[r2SCAN+rVV10] alpha-cristobalite SiO2 (101) surface carrying 4.9 × 10¹⁴ single silanols/cm², band of the bend of CH bonded to two C and Mg (mixed with the C-C stretch of CH bonded to two C and Mg; the 2nd highest in wavenumber of 4 such; 2 modes per cell) at the reacting site after the step O-SiMe3* + MgCp2 → O-Mg(C5H5)* + Si(C5H5)Me3 (earlier: SiMe3(NMe2) binds at O-H and loses NMe2 as HNMe2), cell area 1.6 nm² (remark: not checked against measurements; the product may have lower forms): infrared intensity (per cell, field normal to the surface) = 9.1 km/mol